Calculated properties

zinc-blende ZnS [No. 216] (-0.8% uniaxial strain along [001]) was studied in PBEsol, where its hole mass (harmonic mean over directions) equals 0.354 m_e, its energy relative to the unstrained cell equals 0.261 meV/atom and its uniaxial stress, positive in tension equals -0.454 GPa. Experiment gives unstrained ZnS (zincblende, F-43m) a hole mass of 0.59 m_e (300 K).

A sheet of MnCl2 (on the lattice of MgCl2) was studied in PBEsol, where its hole mass (harmonic mean over directions) equals 1.075 m_e and its largest spin moment on one atom equals 4.500 μB.

tetragonal TiZrPb₂O₆ [No. 99] (-3.6% biaxial strain in the (100) plane) was studied in PBE, where its hole mass (harmonic mean over directions) equals 0.487 m_e, its energy relative to the unstrained cell equals 18.75 meV/atom and its mean in-plane stress, positive in tension equals -6.155 GPa.

Within PBE, hexagonal CdSe [No. 186] (on the lattice of CdS) is found to have a hole mass (harmonic mean over directions) of 0.194 m_e. In the lab, unstrained CdSe (wurtzite, P63mc) shows a hole mass of 0.63 m_e (density-of-states, valence band v1).